DFT results

orthorhombic ordered Mg<sub>0.5</sub>Zn<sub>0.5</sub>S [Pmn2<sub>1</sub>], (100) face, slab thickness = 11.7 Å by HSE06 hybrid DFT -> ⟨d<sub>NN</sub>⟩ 2.335 angstrom, slab thickness between the outermost nuclei 10.19 angstrom, shortest interatomic distance d<sub>min</sub> 2.252 angstrom
orthorhombic Rh<sub>5</sub>V [Cmmm], (010) face, slab thickness = 16.9 Å by r2SCAN meta-GGA -> ⟨d<sub>NN</sub>⟩ 2.596 angstrom, slab thickness between the outermost nuclei 14.83 angstrom, shortest interatomic distance d<sub>min</sub> 2.530 angstrom
Zr2AsN, (110) film, about 8 Å thick ({100} on the underlying cubic axes), with C for the outermost As by GGA-PBEsol -> ⟨d<sub>NN</sub>⟩ 2.293 angstrom, distance between the outermost atomic planes 4.857 angstrom, separation between a replacement atom and the closest atom in the rest of the thin film 2.338 angstrom
cubic AgF<sub>6</sub>NiRb<sub>2</sub> [Fm-3m], (110) face, slab thickness = 11.9 Å by r2SCAN meta-GGA -> ⟨d<sub>NN</sub>⟩ 2.126 angstrom, slab thickness between the outermost nuclei 11.36 angstrom, shortest interatomic distance d<sub>min</sub> 1.793 angstrom
hexagonal Ga<sub>2</sub>HfPt<sub>4</sub>Y [P-6m2], (11-20) face, slab thickness = 6.4 Å by r2SCAN meta-GGA -> ⟨d<sub>NN</sub>⟩ 2.619 angstrom, slab thickness between the outermost nuclei 4.403 angstrom, shortest interatomic distance d<sub>min</sub> 2.534 angstrom
monoclinic Au<sub>8</sub>Pd<sub>3</sub> [C2/m], (001) face, slab thickness = 9.9 Å by r2SCAN meta-GGA -> ⟨d<sub>NN</sub>⟩ 2.793 angstrom, slab thickness between the outermost nuclei 8.856 angstrom, shortest interatomic distance d<sub>min</sub> 2.775 angstrom
tetragonal Cu<sub>4</sub>RhZn<sub>5</sub> [P4/mmm], (101) face, slab thickness = 8.7 Å by r2SCAN meta-GGA -> ⟨d<sub>NN</sub>⟩ 2.485 angstrom, slab thickness between the outermost nuclei 8.042 angstrom, shortest interatomic distance d<sub>min</sub> 2.412 angstrom
monoclinic Bi<sub>3</sub>ScSe<sub>6</sub> [P2<sub>1</sub>/m], (010) face, slab thickness = 4.0 Å by GGA-PBEsol -> ⟨d<sub>NN</sub>⟩ 2.660 angstrom, slab thickness between the outermost nuclei 3.538 angstrom, shortest interatomic distance d<sub>min</sub> 2.584 angstrom
monoclinic Br<sub>6</sub>ReTl<sub>2</sub> [C2/m], two-dimensional structure, 1 ML by r2SCAN+rVV10 (remark: not the ground state) -> ⟨d<sub>NN</sub>⟩ 2.683 angstrom, distance between the outermost atomic planes 2.925 angstrom, lattice constant a 7.257 angstrom
MnP-type PtGe [Pnma], (110) surface, 7.8 Å film by r2SCAN meta-GGA -> ⟨d<sub>NN</sub>⟩ 2.457 angstrom, slab thickness between the outermost nuclei 7.186 angstrom, shortest interatomic distance d<sub>min</sub> 2.396 angstrom
trigonal Ag<sub>3</sub>Co<sub>2</sub>Cu [P3m1], (11-20) face, slab thickness = 8.1 Å by GGA-PBEsol -> ⟨d<sub>NN</sub>⟩ 2.464 angstrom, slab thickness between the outermost nuclei 7.174 angstrom, shortest interatomic distance d<sub>min</sub> 2.196 angstrom
tetragonal ordered Ba<sub>0.5</sub>Sr<sub>0.5</sub> [I4<sub>1</sub>/amd], (001) face, slab thickness = 9.6 Å by r2SCAN meta-GGA -> ⟨d<sub>NN</sub>⟩ 4.239 angstrom, slab thickness between the outermost nuclei 7.474 angstrom, shortest interatomic distance d<sub>min</sub> 4.157 angstrom